{"compound": "free-standing (100) film of 7 cation layers cut from body-centred tetragonal (P42/mnm) AlN", "system": "clean slab, indexed to a 5.3 × 5.3 × 3.1 Å bulk cell", "method": "LDA on r2SCAN+rVV10 geometries", "remark": "not checked against measurements", "surface energy (mean of both faces) [J/m2]": 1.78, "energy relative to the bulk wurtzite (P63mc) phase [meV per cation]": 340.3, "energy of the crystal that it was cut from relative to the bulk wurtzite (P63mc) phase [meV per cation]": 81.2, "magnitude of the difference between its faces' vacuum levels [eV]": 0.00}
{"compound": "Rh2Si", "space_group": "Pnma", "system": "(111) surface, outer planes as cut: Rh/Rh/Si/Si at depths of 0.0/0.2/0.3/0.5 Å, axes: 5.5 × 3.9 × 7.4 Å", "method": "optB88-vdW//rev-vdW-DF2", "remark": "not checked against measurements", "surface energy (at mid-range chemical potentials) [J/m2]": 2.38}
{"compound": "substrate-free ZrO2 film 10 cation layers thick, cut parallel to the (-111) plane of the monoclinic P21/c crystal", "system": "zero adsorbate coverage", "method": "r2SCAN on r2SCAN+rVV10 geometries", "remark": "not checked against measurements", "surface energy (mean of both faces) [J/m2]": 1.14, "energy relative to the bulk monoclinic (P21/c) phase [meV per cation]": 157.2, "magnitude of the difference between its faces' vacuum levels [eV]": 0.00}
{"compound": "substrate-free Hf0.5Zr0.5O2 film 6 cation layers thick, cut parallel to the (011) plane of the monoclinic P21/c crystal", "system": "alternating Hf and Zr planes, bare surfaces", "method": "LDA on r2SCAN+rVV10 geometries", "remark": "not checked against measurements", "surface energy (mean of both faces) [J/m2]": 1.75, "energy relative to the bulk monoclinic (P21/c) phase [meV per cation]": 685.3, "magnitude of the difference between its faces' vacuum levels [eV]": 0.00}
{"compound": "Pd2Si", "space_group": "P-62m", "system": "(10-10) surface, outer planes as cut: Pd/Pd/Si/Pd at depths of 0.0/1.2/1.5/1.9 Å", "method": "rev-vdW-DF2", "remark": "not checked against measurements", "surface energy (at mid-range chemical potentials) [J/m2]": 1.92, "surface energy (Si-poor limit) [J/m2]": 1.70, "surface energy (Si-rich limit) [J/m2]": 2.15}
{"compound": "a free-standing (111) film of 5 cation layers cut from polar orthorhombic (Pca21) HfO2", "system": "polar axis c, with 1 × (F⁻ added on the positive face and H⁺ added on the negative face) per 45 Å² cell", "method": "r2SCAN+rVV10", "remark": "not checked against measurements", "surface energy (mean of both faces, relative to the crystal and free HF at 0 K) [J/m2]": 1.20, "energy relative to the bulk monoclinic (P21/c) phase and free HF at 0 K [meV per cation]": 381.5, "energy of the crystal that it was cut from relative to the bulk monoclinic (P21/c) phase [meV per cation]": 44.8, "energy change from the bare film (per pair of charges put on the faces, taking up HF, negative if favorable) [eV]": -3.152}
{"compound": "Ir (iridium)", "space_group": "Fm-3m, #225", "system": "(11 -1 1) face, stepped surface with (100) terraces, unreconstructed", "method": "PBEsol", "remark": "not checked against measurements", "surface energy [J/m2]": 3.37}
{"compound": "a free-standing (001) film of 10 cation layers cut from rutile (P42/mnm) TiO2", "system": "2×2 cell, with 2 NH3 taken up on each face per 84 Å² cell", "method": "r2SCAN+rVV10", "remark": "not checked against measurements", "surface energy (mean of both faces, relative to the crystal and free NH3 at 0 K) [J/m2]": 1.17}
{"compound": "CoSi2 (cobalt disilicide)", "space_group": "Fm-3m, #225", "system": "(111) surface, outer planes as cut: Co/Si/Si/Co at depths of 0.0/0.8/2.3/3.1 Å", "method": "r2SCAN+rVV10//rev-vdW-DF2", "remark": "not checked against measurements", "surface energy (at mid-range chemical potentials) [J/m2]": 3.56}
{"compound": "a free-standing (100) film of 6 cation layers cut from body-centred tetragonal (P42/mnm) GaN", "system": "indexed on a 5.5 × 5.5 × 3.2 Å cell, 2×1 cell, with 2 HF taken up on each face per 35 Å² cell", "method": "r2SCAN+rVV10", "remark": "not checked against measurements", "surface energy (mean of both faces, relative to the crystal and free HF at 0 K) [J/m2]": -0.63, "energy relative to the bulk wurtzite (P63mc) phase and free HF at 0 K [meV per cation]": 12.5, "energy of the crystal that it was cut from relative to the bulk wurtzite (P63mc) phase [meV per cation]": 125.9, "energy change from the bare film (per HF taken up, negative if favorable) [eV]": -2.302}
{"compound": "freestanding (11-20)-oriented film of wurtzite ZnO (P63mc, 10 cation layers thick)", "system": "HCl adsorbed on both faces, 1 per 29 Å² on each", "method": "r2SCAN+rVV10", "remark": "not checked against measurements", "surface energy (mean of both faces, relative to the crystal and free HCl at 0 K) [J/m2]": 0.24, "energy relative to the bulk wurtzite (P63mc) phase and free HCl at 0 K [meV per cation]": 44.0, "energy change from the bare film (per HCl taken up, negative if favorable) [eV]": -2.011}
{"compound": "NbSi2 (niobium disilicide)", "space_group": "P6_422, #181", "system": "(10-10) surface, outer planes as cut: Si/Nb2/Si/Si2 at depths of 0.0/0.8/1.5/2.2 Å", "method": "rev-vdW-DF2", "remark": "not checked against measurements", "surface energy (at mid-range chemical potentials) [J/m2]": 2.73, "surface energy (Si-poor limit) [J/m2]": 2.64, "surface energy (Si-rich limit) [J/m2]": 2.82}
{"compound": "freestanding (0001)-oriented α-Al2O3 (corundum structure, R-3c) film 8 cation layers thick", "system": "1 oxygen per 20 Å² of each face exchanged for 2 fluorine apiece, indices for lattice parameters 4.8, 4.8 and 13.0 Å", "method": "LDA on r2SCAN+rVV10 geometries", "remark": "not checked against measurements", "surface energy (mean of both faces, relative to the crystal and free HF and H2O at 0 K) [J/m2]": 0.22, "energy relative to the bulk α (corundum, R-3c) phase and free HF and H2O at 0 K [meV per cation]": 33.2, "energy change from the bare film (per O replaced by 2 F, taking up HF and giving off H2O, negative if favorable) [eV]": -2.205, "magnitude of the difference between its faces' vacuum levels [eV]": 0.00}
{"compound": "Ni2Si (dinickel silicide)", "space_group": "Pnma, #62", "system": "(110) surface, outer planes as cut: Si/Si/Ni/Ni at depths of 0.0/0.2/0.4/0.7 Å, axes: 5.0 × 3.7 × 7.0 Å", "method": "rev-vdW-DF2", "remark": "not checked against measurements", "surface energy (at mid-range chemical potentials) [J/m2]": 2.21, "surface energy (Si-poor limit) [J/m2]": 2.37, "surface energy (Si-rich limit) [J/m2]": 2.06}